{"formula": "Al2Br3P3Si2", "sg": "P31m", "xc": "GW (G₀W₀@r²SCAN)", "calculated minimum direct band gap [eV]": 3.510}
{"formula": "GaInO6W", "sg": "P-42_1m", "case": "(100) surface plane, 9.4 Å film", "xc": "mBEEF", "calculated minimum direct band gap [eV]": 2.073}
{"formula": "Bi5S4SbTe5", "sg": "Cm", "case": "two-dimensional crystal, 2 layers", "xc": "SG4", "calculated minimum direct band gap [eV]": 0.855}
{"formula": "Tl4InBr5", "sg": "I4/m", "case": "(100) surface, 15.5 Å film", "xc": "DFT-HSE06", "calculated minimum direct band gap [eV]": 2.727}
{"formula": "AlAsInSb", "sg": "P3m1", "case": "(11-20) surface plane, 4.3 Å film", "xc": "GW (G₀W₀@r²SCAN)", "calculated minimum direct band gap [eV]": 3.063}
{"formula": "Sb3AsS6", "sg": "P21/m", "case": "sheet, 2 layers", "xc": "HSE06+D3(BJ)", "calculated minimum direct band gap [eV]": 1.152}
{"formula": "Li2RaS4Si", "sg": "I-42m", "xc": "DFT-HSE06", "calculated minimum direct band gap [eV]": 3.848}
{"formula": "CdHgTe2", "sg": "P3m1", "case": "(11-20) surface, 11.5 Å film", "xc": "DFT-r2SCAN", "calculated minimum direct band gap [eV]": 1.244}